Calculated properties

Calculations on a neutral vacancy on the bismuth sublattice (V_Bi) (site 2 of 5) in Bi5SbS4Te5 (No. 1) (relative to the pure elements, supercell of 30 atoms) with TM (remark: doubtful: it includes the strain energy of another functional's geometry) yield a formation enthalpy of 1.76 eV. Calculations on the (010) face of Ti2VSi3 (No. 38) (d_slab = 3.7 Å) with HISS yield a WF of 4.40 eV. With PBEsol, we obtain for the (311) surface of L12 MnNi3 (Pm-3m) (4.2 Å film) a WF of 4.77 eV. Calculations on the (10-10) face of YAlSi (No. 189) (d_slab = 18.1 Å) with PET-MAD-S 1.6 (machine-learned potential) yield a surface formation energy of 1.18 J/m2. With MGGAC, we obtain for the (100) surface of Zr2Co2Sn (P4/mbm) (7.1 Å film) a N(E) within ~0.2 eV of EF of 0.862 states/eV per atom. With HSE06, we obtain for Co2CuPtNi3 (P-1) (remark: doubtful: it includes the strain energy of another functional's geometry) a Co2Pt2Ni3–Co2Cu2Ni3 mixing energy (C2/m endmembers as reference) of -6.940 meV per atom. Calculations on a thin film exposing the (100) face of Mg2LaZn2 (film thickness ~9 Å, plane indexed on the ordered lattice, Y replacing the outermost La atoms) with LDA+SOC yield a N(E) within ~0.2 eV of EF of 0.740 states/eV per atom. Calculations on the (100) face of Al2PAs (No. 29) (d_slab = 3.4 Å) with HSE06 yield a surface formation energy of 0.45 J/m2.